Calculated properties

formula	case	method	HSE06 κph(300 K) along the crystallographic c axis from the Peierls–Boltzmann equation [W m-1 K-1]
pyrite-type SiN2	temperature: 300	DFT-HSE06	239.00